Simulation summary

formula; case; functional; remark; result
chlorine-covered germanium (001) 2×1 surface; reaction SiCl2(g) + Cl* → SiCl3* (insertion in a surface bond) at a surface Ge atom, 2.56 nm² slab cell; RPBE//r2SCAN+rVV10; not checked against measurements; "activation barrier (from the adsorbed state) 0.48 eV; transition-state energy (relative to the separated reactants) 0.66 eV; reverse barrier 1.50 eV; overall barrier (largest rise from any state to a later one) 0.66 eV"
reaction [In(C6H5O2)(H2O)5]²⁺ ⇌ [In(C6H4O2)(H2O)4]⁺ + H2O + H⁺ in aqueous solution; ligand, in any protonation state: catecholate; LC-ωPBE-D3(BJ)/SMD//B3LYP-D4 with no outer waters and a literature proton hydration energy; "the same calculation in ωB97M-V/SMD missed its lab check; the method's mean absolute error on like measurements is 4.1 log units"; pKa at 25 °C -2.1
amorphous SiO2 surface at a coverage of 4.1 OH per nm²; "O atom (in a molecule with no bond to the surface; bonded to C; accepting 2 H bonds from O) of intact adsorbed acetic acid, θ = 0.69 nm⁻²"; r2SCAN ΔSCF on r2SCAN+rVV10 geometries; "its lab check passed, but had no case like this; one small patch, and a learned potential made the glass; the surface is metastable, as it has a lower form"; "core-level O 1s binding energy (from the vacuum level of the adsorbate-free surface, calibrated to one measured line) 538.35 eV; core-level O 1s binding-energy shift (relative to the substrate's own line) 0.14 eV; initial-state part of the O 1s shift (relative to the substrate's own line) 0.03 eV; final-state (screening) part of the O 1s shift (relative to the substrate's own line) 0.11 eV"
gas-phase dissociation La(iPr-fmd)⁺ (rearranged) → La⁺ + iPr-fmd; iPr-fmd: N,N'-diisopropylformamidinato; ωB97M-V//ωB97X-D3(BJ); "not checked against measurements; an atom's spin-orbit lowering may be too small"; dissociation energy at 0 K 5.40 eV